* polar-face SiO₂/4H-SiC interface with a C adatom dangling bond over a second-layer C, backed by three Si, 0.5 Å into the amorphous SiO2 from interface 1, the Si face, (0001), of 4H-SiC against SiO2, total charge 0, reaction: among the atoms of C• + H2O, a step that breaks Si-C and O-H and forms C-H: r2SCAN+rVV10 (remark: one path at one site in one model; a more direct path may be much lower; not checked against measurements) energy at the top of the minimum-energy path relative to the unreacted neutral dangling bond and isolated H₂O -0.29 eV
* threefold-coordinated Si atom with one dangling bond and three O neighbours, near the interface between SiO₂ and Si(110), 4.3 Å into the amorphous SiO2 from interface 2, total charge 0, reaction: Si• + H2O → Si-OH + H: r2SCAN (remark: one path at one site in one model; an end point may not be fully relaxed; more than one step, with one saddle converged; r2SCAN's zero-point terms may not suit the hybrids; not checked against measurements) energy at the top of the minimum-energy path relative to the unreacted neutral dangling bond and isolated H₂O 0.01 eV